DFT results

beta-MoB (Cmcm); r²SCAN; formation energy -0.5 eV per atom [lab value: MoB (phase not stated): formation enthalpy -21 kcal/mol (298 K)]
LiTaIrIn (F-43m); r²SCAN; formation energy -0.5 eV per atom
TlSb31O48 (P1); r2SCANh; formation energy -1.4 eV per atom
CsBaSiTe3 (C2/m); r²SCAN; formation energy -1.2 eV per atom
LiCu2Si (Fm-3m); r²SCAN; formation energy -0.2 eV per atom
MgSe (magnesium selenide) (I4/m), without spin polarization; r2SCAN+rVV10; formation energy -1.4 eV per atom [lab value: MgSe (phase not stated): formation enthalpy -65.2 kcal/mol (298 K)]
GaNbO4 (P2/c); HSE; formation energy -2.4 eV per atom
Ni4GeAs3 (P6_3/mmc); r2SCAN+rVV10; formation energy -0.3 eV per atom
Ni5O6 (Cm); r2SCAN+U+rVV10; formation energy -1.0 eV per atom
Ba4PtSe3 (Pm-3m); r2SCAN+rVV10; formation energy -2.0 eV per atom
Ir10Pt2Au16Be10Cd2Al5 (I4/m); r²SCAN; formation energy -0.5 eV per atom
BaAu2SnSe4 (Pban); r²SCAN; formation energy -0.8 eV per atom
KLiGe2O5 (P2_1/c); HSE; formation energy -1.9 eV per atom
MgSi2B12 (Pnma); r²SCAN; formation energy -0.1 eV per atom
(CO2)3(BCl3) (P1); r2SCAN+rVV10; formation energy -1.3 eV per atom
CsAg7Bi8F32 (Cm); r2SCAN0; formation energy -2.2 eV per atom